Computed values

With PBEsol on r2SCAN+rVV10 geometries, we obtain for a Pca2_1 ZrO$_2$ (001) slab in vacuum (6 cation layers) ([001] polar axis, 1×2 in-plane cell, 2 × (OH⁻ added to the positive side, H⁺ to the negative side), 1 × Zr→Sr substitution and 1 × O vacancy in each 53 Å² cell, dopants at mid-thickness) (remark: not checked against measurements) a solution energy (taking up rock-salt SrO and giving off monoclinic ZrO2) of -0.056 eV per Sr.